Compound & Space group & Case & Method & Volume strain ε_V [%] \\
\hline
rhombohedral Au2Bi2PNCl2 & No. 160 & under an applied pressure of 3 GPa & rVV10 & -6.154 \\
rhombohedral GaAlNP & No. 160 & under an applied pressure of 10 GPa & DFT (PBE) & -8.052 \\
rhombohedral SrCd4S5 & No. 166 & under an applied pressure of 3 GPa & DFT (PBEsol) & -3.529 \\
Sr2CoVO6 & P4/mmm & at 4 GPa & DFT (PBEsol) & -2.200 \\
tetragonal TaIrCo2 & No. 123 & under an applied pressure of 5 GPa & DFT (PBEsol) & -1.605 \\
trigonal TiSi3C4 & No. 156 & under an applied pressure of 4.5 GPa & DFT (PBEsol) & -2.076 \\
tetragonal Sr3HfTi2O9 & No. 123 & under an applied pressure of 4 GPa & DFT (PBE) & -2.293 \\
hexagonal MoReS4 & No. 187 & under an applied pressure of 4 GPa & PBE+D3(BJ) & -5.626 \\